Calculated properties

Crystal; Symmetry; Case; Theory; Remark; Result
monoclinic AsPO5; C2/c; hole transport; HSE06 + SOC; -; "highest power factor over relaxation time (300 K) 15 ×10¹⁰ W/(m K² s); highest power factor over relaxation time (600 K) 26 ×10¹⁰ W/(m K² s); highest power factor over relaxation time (900 K) 29 ×10¹⁰ W/(m K² s)"
Cu2MgO4; I41/a; -; r²SCAN + SOC; "The undoped crystal's own electrons and holes change the coefficient by 10 μV/K or more up to 10¹⁸ per cm³ at 600 K and up to 10¹⁹ at 900 K, and the second set's often at heavier doping and lower temperature too. Those values, of which some even have their sign reversed, hang on the gap, and on giving electrons and holes the same relaxation time. r2SCAN usually makes a gap too narrow; The holes are so heavy that they may hop rather than move in bands, which the calculation assumes"; "undoped Seebeck coefficient (600 K) -477 μV/K; undoped Seebeck coefficient (900 K) -376 μV/K"